First-principles data

bare CoSi2(111), ending in a Si-Co-Si trilayer, surface Co atom (bonded to H and 7 Si; 0.5 Å below the adsorbate-free surface's top heavy atom) beside reacted SiHMe3 (split into C3H9Si (on Co) and H (on Co and Si)), coverage 0.91 per nm² by r2SCAN on r2SCAN+rVV10 geometries (remark: other products may be lower) → atoms-in-molecules (AIM) charge on Co in the ground state -0.91 e, final-state partial charge on Co from Bader analysis, including the charge of the core hole -0.65 e
Ag in Fm-3m, Co on Ag's site at the coherent twin boundary on (111) by r2SCAN meta-GGA (remark: an electronic state is unsure) → Q_Bader(Co), site nearest the fault plane 0.31 e, nearest-neighbour distance of Co at the site closest to the fault plane 2.854 Å, cobalt Bader net charge away from the fault (bulk-like site) 0.32 e, nearest-neighbor distance of Co far from the fault 2.859 Å, relaxation volume far from the fault -4.4 Å3
TiN (titanium nitride) in Fm-3m, cubic, vacancy-assisted Co migration, substituting for Ti, as a complex with a vacant Ti site by r2SCAN meta-GGA → cobalt Bader net charge in the minimum-energy state 0.95 e, μ(Co) in the lowest-energy state 1.95 μB, relaxation volume in the lowest-energy state -3.9 Å3, minimum Co-N distance in the ground state 2.11 Å
Co(0001) (clean surface), surface Co atom (bonded to 9 Co, and to O of the adsorbate; 0.1 Å above the adsorbate-free surface's top heavy atom; one of 2 alike) beside intact adsorbed acetic acid, θ = 1.19 nm⁻² by r2SCAN on r2SCAN+rVV10 geometries → atoms-in-molecules (AIM) charge on Co in the ground state 0.13 e, final-state partial charge on Co from Bader analysis, including the charge of the core hole 0.01 e, local spin magnetic moment on Co in the ground state 1.89 μB, Co local spin moment in the core-ionized state 0.55 μB
NbN (niobium nitride) in P-6m2, hexagonal, Co interstitial (Co_i) by r2SCAN meta-GGA → net Bader charge of cobalt -0.28 e, Co site moment, m(Co) 0.0 μB, relaxation volume 13.4 Å3, shortest cobalt-nitrogen distance 1.86 Å, shortest cobalt-niobium distance 2.34 Å
NiSi in Pnma, Co migration by the vacancy mechanism, on Si's site, paired with a vacancy of Si, axes b < a < c by r2SCAN meta-GGA → cobalt Bader net charge in the minimum-energy state 0.27 e, μ(Co) in the lowest-energy state 1.87 μB, relaxation volume in the lowest-energy state -5.9 Å3, minimum Co-Ni distance in the ground state 2.38 Å, minimum Co-Si distance in the ground state 2.50 Å
cobalt interstitial in amorphous Si2N2O, defect charge +1, ensemble average over cells by r2SCAN meta-GGA (remark: a learned potential made the glass) → q_Bader(Co) at the migration saddle 0.75 e, total magnetic moment at the transition state of migration 2 μB, distance from Co to its nearest atom at the transition state of migration 2.04 Å, transition-state strain energy of the glass matrix for migration 0.75 eV
NiAl in Pm-3m, Co on Ni's site by r2SCAN meta-GGA → net Bader charge of cobalt -1.98 e, Co site moment, m(Co) 1.15 μB, relaxation volume 0.1 Å3, shortest cobalt-aluminum distance 2.48 Å, shortest cobalt-nickel distance 2.86 Å
one Co atom on a free-standing trigonal-prismatic (1H) WSe2 monolayer with two adjacent Se top-bottom pairs missing, as adsorbed by r2SCAN+rVV10 → Q_B(Co) 0.06 e, site-projected moment of Co (Hirshfeld scheme) 2.03 μB, net spin moment 3 μB, r_min(Co–W) 2.43 Å, r_min(Co–Se) 2.48 Å
Ta2N (ditantalum nitride) in P-31m, trigonal, vacancy-assisted Co migration, substituting for Ta, as a complex with a vacant Ta site by r2SCAN meta-GGA → Bader charge on Co at the saddle point -0.18 e, Co magnetic moment at the saddle point 1.42 μB, defect relaxation volume in the saddle-point configuration -4.1 Å3, d_min(Co-N) at the TS 2.09 Å, d_min(Co-Ta) at the TS 2.56 Å
RuAl (ruthenium aluminide) in Pm-3m, cubic, vacancy-assisted Co migration, substituting for Ru, as a complex with a vacant Ru site by r2SCAN meta-GGA → cobalt Bader net charge in the minimum-energy state -1.26 e, μ(Co) in the lowest-energy state 0.3 μB, relaxation volume in the lowest-energy state -4.9 Å3, minimum Co-Al distance in the ground state 2.55 Å, minimum Co-Ru distance in the ground state 2.96 Å
HfN (hafnium nitride) in Fm-3m, cubic, vacancy-assisted Co migration, substituting for Hf, as a complex with a vacant Hf site by r2SCAN meta-GGA → cobalt Bader net charge in the minimum-energy state 0.81 e, μ(Co) in the lowest-energy state 1.94 μB, relaxation volume in the lowest-energy state -5.5 Å3, minimum Co-N distance in the ground state 2.21 Å
p(2×2)-O/Ir(111) (0.25 ML, fcc hollow), Co atom (in C10H10Co2O4; bonded to 3 C and Co, and to 4 Ir of the surface) of reacted dicobalt hexacarbonyl tert-butylacetylene (split into C10H10Co2O4 (on Ir), CO (on Ir and O) and CO2 (with O from the slab, with no bond to the surface)), θ = 0.98 nm⁻² by r2SCAN on r2SCAN+rVV10 geometries (remark: other products may be lower) → atoms-in-molecules (AIM) charge on Co in the ground state 0.52 e, final-state partial charge on Co from Bader analysis, including the charge of the core hole 0.35 e, gain in QTAIM electron population of the adsorbate due to the core hole (exaggerates the charge transfer) 0.98
one Co atom on free-standing monolayer graphene with a pore from four removed atoms (one C and its three nearest neighbours) edged by 6 atoms each bearing one H, as adsorbed by r2SCAN+rVV10 → Q_B(Co) 0.67 e, site-projected moment of Co (Hirshfeld scheme) 1.76 μB, net spin moment 1 μB, r_min(Co–C) 2.00 Å
Rh(111) (clean surface), Co atom (bonded to 5 C; one of 2 alike) of intact adsorbed dicobalt hexacarbonyl tert-butylacetylene, θ = 1.01 nm⁻² by r2SCAN on r2SCAN+rVV10 geometries (remark: at best metastable, as a reacted form is lower) → atoms-in-molecules (AIM) charge on Co in the ground state 0.55 e, final-state partial charge on Co from Bader analysis, including the charge of the core hole 0.40 e, gain in QTAIM electron population of the adsorbate due to the core hole (exaggerates the charge transfer) 0.97
Ru(0001) (clean surface), Co atom (in C6H5CoO; bonded to 6 C, and to 3 Ru of the surface) of reacted CoCp(CO)2 (split into C6H5CoO (on Ru) and CO (on Ru)), θ = 0.99 nm⁻² by r2SCAN on r2SCAN+rVV10 geometries (remark: other products may be lower) → atoms-in-molecules (AIM) charge on Co in the ground state 0.45 e, final-state partial charge on Co from Bader analysis, including the charge of the core hole 0.32 e, gain in QTAIM electron population of the adsorbate due to the core hole (exaggerates the charge transfer) 1.02
Co adatom on a free-standing 1T-SnS2 monolayer with a nearest-neighbour S divacancy across the layer, one vacancy in the top and one in the bottom face, as adsorbed by r2SCAN+rVV10 → Q_B(Co) 0.19 e, site-projected moment of Co (Hirshfeld scheme) 0.93 μB, net spin moment 1 μB, r_min(Co–S) 2.25 Å, r_min(Co–Sn) 2.43 Å
an extra Co atom in organosilicate glass (SiCOH) with two methyl groups to three Si, charge +1, mean over cells by r2SCAN meta-GGA (remark: the glass is a bond-switching model) → q_Bader(Co) at the migration saddle 0.80 e, total magnetic moment at the transition state of migration 2 μB, distance from Co to its nearest atom at the transition state of migration 1.92 Å, transition-state strain energy of the glass matrix for migration 0.62 eV
W (tungsten) in Im-3m, cubic, vacancy-assisted Co migration, substituting for W, as a complex with a vacant W site by r2SCAN meta-GGA → Bader charge on Co at the saddle point -0.21 e, Co magnetic moment at the saddle point 1.74 μB, defect relaxation volume in the saddle-point configuration -8.5 Å3, d_min(Co-W) at the TS 2.66 Å
borosilicate glass with four B for every 15 Si, containing one interstitial Co atom, defect charge 0, ensemble average over cells by r2SCAN meta-GGA (remark: the glass is a bond-switching model; an electronic state is unsure) → q_Bader(Co) at the migration saddle 0.32 e, total magnetic moment at the transition state of migration 3 μB, distance from Co to its nearest atom at the transition state of migration 2.13 Å, transition-state strain energy of the glass matrix for migration 0.87 eV
adsorbate-free Si(100) with buckled Si-Si dimers in a p(2×2) arrangement, Co atom (bonded to 3 C and N, and to Si of the surface) of intact adsorbed Co(CO)3(NO), θ = 0.85 nm⁻² by r2SCAN on r2SCAN+rVV10 geometries → atoms-in-molecules (AIM) charge on Co in the ground state 0.58 e, final-state partial charge on Co from Bader analysis, including the charge of the core hole 0.42 e, gain in QTAIM electron population of the adsorbate due to the core hole (exaggerates the charge transfer) 0.60
MoC in P-6m2, Co migration by the vacancy mechanism, on Mo's site, paired with a vacancy of Mo by r2SCAN meta-GGA → cobalt Bader net charge in the minimum-energy state 0.59 e, μ(Co) in the lowest-energy state 0.78 μB, relaxation volume in the lowest-energy state -5.3 Å3, minimum Co-C distance in the ground state 2.18 Å
one Co atom on suspended single-layer 1H-MoSe2 containing one Mo vacancy, as adsorbed by r2SCAN+rVV10 → Q_B(Co) 0.56 e, site-projected moment of Co (Hirshfeld scheme) 1.24 μB, net spin moment 3 μB, r_min(Co–Se) 2.36 Å
W2C (ditungsten carbide) in P-31m, trigonal, interstitial Co (Co_i) diffusion by r2SCAN meta-GGA → cobalt Bader net charge in the minimum-energy state -0.33 e, μ(Co) in the lowest-energy state 0.0 μB, relaxation volume in the lowest-energy state 9.0 Å3, minimum Co-C distance in the ground state 2.06 Å, minimum Co-W distance in the ground state 2.39 Å